Simulation summary

cubic PbNi2Sc [Fm-3m, No. 225] by DFT (PBEsol) (remark: without LO-TO splitting) → highest phonon wavenumber at q = 0 (without LO–TO splitting) 224 1/cm
cubic ZnAuZrMg [F-43m, No. 216] by PBEsol+SOC (remark: without LO-TO splitting) → highest phonon wavenumber at q = 0 (without LO–TO splitting) 250 1/cm